Computed values

crystal & system & method & remark & Eb,H (positive if bound) w.r.t. interstitial H 4.9 Å into GaN at EF = EV(GaN) [eV] & Eb (positive = bound) vs. H_i at 4.9 Å depth in GaN, EF = (EV + EC)/2 of GaN [eV] & ΔEb (positive if bound) with respect to H_i 4.9 Å deep in the GaN, EF = E_CBM(GaN) [eV] \\
\hline
F on N's site with added H near the interface of Si3N4 on the polar faces of GaN & 6.1 Å deep in GaN, interface 1, Ga-face (0001) GaN/Si3N4 & DFT-r2SCAN & one site in one model; not checked against measurements & -0.62 & -0.36 & 1.31 \\